First-principles data

Al3Ag in Cmmm, neutral Al vacancy (VAl) (next to 2 Ag and 10 Al), supercell of 32 atoms, under silver-rich conditions by DFT-PBEsol → defect formation energy 0.71 eV
CaLi2 in Fd-3m, neutral Ca vacancy (VCa), supercell of 24 atoms, under lithium-rich conditions by DFT (LDA) (remark: doubtful: it includes the strain energy of another functional's geometry) → defect formation energy 1.03 eV
VTaO4 in Cmmm, neutral O vacancy (Vac(O)) (next to 2 Ta and 1 V), 24 atoms per supercell, pure elements as reference by DFT-PBEsol → defect formation energy 6.16 eV
orthorhombic Ba2SiO4, neutral Ba vacancy (VBa) (20-fold site), 28 atoms per supercell, pure elements as reference by DFT-PBEsol → defect formation energy 8.66 eV
YPtCd in I4mm, neutral C interstitial, 27-atom cell, from the pure elements by DFT-PBEsol → defect formation energy 1.98 eV
PbGe in F-43m, neutral Pb on the Ge site (PbGe), supercell of 32 atoms, under lead-rich conditions by DFT-PBE → defect formation energy 0.63 eV
InGaN2 in P3m1, neutral interstitial H atom (H(i)), 36 atoms per supercell, pure elements as reference by PBE+rVV10L (remark: doubtful: it includes the strain energy of another functional's geometry) → defect formation energy 1.26 eV
CdSb2TiS6 in R3, neutral Sb vacancy (site 1 of 2), 30-atom cell, from the pure elements by DFT (LDA) (remark: doubtful: it includes the strain energy of another functional's geometry) → defect formation energy 2.80 eV
GeSi2N4 in R3m, neutral N vacancy (VN) (site 1 of 4), 28 atoms per supercell, pure elements as reference by PET-OMAD-S (machine-learned potential) → defect formation energy 2.56 eV
GeBi3SbTe7 in P3m1, neutral Te self-interstitial (Te(i)), 36 atoms per supercell, pure elements as reference by SevenNet-l3i5 (machine-learned potential) (remark: doubtful: it includes the strain energy of another functional's geometry) → defect formation energy 1.67 eV
monoclinic ZrO2 in P21/c, neutral Zr interstitial, 24-atom cell, Zr-rich by DFT-PBEsol (remark: doubtful: it includes the strain energy of another functional's geometry) → defect formation energy 3.16 eV
trigonal Te, neutral vacancy (VTe), 27 atoms per supercell, pure elements as reference by PBE+D3(BJ) (remark: doubtful) → defect formation energy 1.27 eV [measured: Te (P3121): vacancy formation energy 0.8 eV (single crystal, approximate, from quenched-in acceptor concentration attributed to vacancies, quenching)]